With WC, we obtain for a neutral Pd antisite on the Y site in AgPdY₂ (P4/mmm) (32-atom supercell, elemental reference states) (remark: doubtful: it includes the strain energy of another functional's geometry) a ΔEf of 0.53 eV. Calculations on Cu-site Ni in Heusler AlCu₂Ti (sublattice concentration 1/16) with r2SCAN yield an energy of substitution of -0.72 eV. With PBEsol, we obtain for Au₄LaY (P4/mmm) an average volume per atom of 21.5 Å³ per atom. With MS-B86bl, we obtain for F₆LiRu (P312) a largest on-site spin moment of 2.129 Bohr magnetons. With HISS+SOC, we obtain for a cotunnite HfO₂(010) slab (Pnma) (4.9 Å thin film) (remark: doubtful: it includes the strain energy of another functional's geometry) a surface energy per unit area of 1.05 J m-2. With vdW-DF3-opt1, we obtain for a F₆PbZr(110) slab (Cmme) (15.6 Å thin film) a VBM depth below vacuum of 8.65 eV. With r2SCAN+D3(BJ)-ATM, we obtain for Sr3Cd2P4 (C2/m) a computed occupied-unoccupied gap of 0.000 eV. With HSE06, we obtain for HNa₃O₈S₂ (P2₁/c) a computed largest gap near EF of 7.067 eV and a computed occupied-unoccupied gap of 7.067 eV. Calculations on a NZr₂(001) slab (I4₁/amd) (4.8 Å thin film) with PET-OMat-S (machine-learned potential) yield a surface energy per unit area of 1.51 J m-2. Calculations on Cr-site Sc in A15 Cr₃Rh (Pm3̄n) (sublattice concentration 1/24) with r2SCAN (remark: doubtful) yield a density of electronic states g(E) within roughly 0.4 eV on either side of the Fermi level of 0.928 states/eV per atom, a spin polarization around the Fermi energy of 3.85 %, a total spin magnetic moment of the cell of 3.975 Bohr magnetons and a largest on-site spin moment of 2.954 Bohr magnetons. Calculations on Co-site Fe (site 1 of 4) in Co₉MnV₂ (P4/mmm) (with 11.1% iron) with LDA (VWN) yield a density of electronic states g(E) within roughly 0.4 eV on either side of the Fermi level of 1.262 states/eV per atom. Calculations on a pyrite-type O₂Pb(110) slab (7.6 Å thin film) with HSE12s (remark: doubtful: it includes the strain energy of another functional's geometry) yield a surface energy per unit area of 1.13 J m-2. With vdW-DF-cx, we obtain for CdNa₂O₄Sn (P2/m) a computed largest gap near EF of 1.332 eV and a computed occupied-unoccupied gap of 1.332 eV. With r2SCAN, we obtain for a CHf₂(112̄0) slab (R3̄m) (8.2 Å thin film) a workfunction of 3.28 eV. Calculations on Cd substituting for Ag (site 3 of 3) in AuAg5In2 (Pbam) (1 in 20) with r2SCAN yield an energy of substitution of 0.05 eV. With r2SCAN+SOC, we obtain for a neutral Mg-site vacancy (site 1 of 4) in AlIn₂Mg₉ (P4/mmm) (48-atom supercell) a density of electronic states g(E) within roughly 0.4 eV on either side of the Fermi level of 0.392 states/eV per atom.